[PBEsol] Ta5Si3 (pentatantalum trisilicide) [Fmmm], neutral Ta-site vacancy (VTa) (4-fold site), 32-atom simulation cell: average DOS within approximately ±0.4 eV of the Fermi level = 0.365 states/eV per atom
[LDA] Fe-Ni-Au compound Fe3Ni3Au2 [P2/m]: average DOS within approximately ±0.4 eV of the Fermi level = 0.981 states/eV per atom, spin polarization around the Fermi energy = -53.52 %, maximum local spin moment = 2.640 μ_B
[LDA] Si2CGe [P3m1]: average DOS within approximately ±0.4 eV of the Fermi level = 0.210 states/eV per atom
[PBE] barium strontium ruthenium oxide BaSrRu2O6 [Imm2], neutral O-site vacancy (VO) (site 1 of 3), 30-atom simulation cell: average DOS within approximately ±0.4 eV of the Fermi level = 0.551 states/eV per atom, spin polarization around the Fermi energy = -14.58 %, total spin magnetic moment of the cell = 11 μ_B, maximum local spin moment = 1.214 μ_B
[r2SCAN] cobalt nickel silicide CoNiSi4 [R-3m]: average DOS within approximately ±0.4 eV of the Fermi level = 0.167 states/eV per atom
[LDA] Hf5CN4 [I4/m], neutral C-on-N antisite, 30-atom cell: average DOS within approximately ±0.4 eV of the Fermi level = 0.246 states/eV per atom
[PBE] Pt-Al compound Pt2Al3 [P-3m1], neutral O interstitial defect (O(i)), 30-atom simulation cell: average DOS within approximately ±0.4 eV of the Fermi level = 0.207 states/eV per atom
[r2SCAN+D3(BJ)-ATM] Ti3Mo3C2P4 [P-3m1], neutral Ti interstitial, 48-atom cell: average DOS within approximately ±0.4 eV of the Fermi level = 0.394 states/eV per atom
[PBE] B27 titanium monosilicide, Sc dopant on a Ti site (ScTi), x_Sc = 6.25%: average DOS within approximately ±0.4 eV of the Fermi level = 0.437 states/eV per atom
[LAK] TaGeSi [P3212]: average DOS within approximately ±0.4 eV of the Fermi level = 0.292 states/eV per atom
[PBEsol] copper manganese antimonide CuMnSb [I-4m2], neutral antisite Cu on the Sb sublattice (CuSb), 24-atom simulation cell: average DOS within approximately ±0.4 eV of the Fermi level = 0.425 states/eV per atom, spin polarization around the Fermi energy = -8.29 %, total spin magnetic moment of the cell = 0.438 μ_B, maximum local spin moment = 3.860 μ_B
[revTPSS] Ta-Nb-Mo-Al compound TaNb2MoAl12 [Pmmm], Ge dopant on an Al site (GeAl) (site 6 of 6), x_Ge = 4.17%: average DOS within approximately ±0.4 eV of the Fermi level = 0.328 states/eV per atom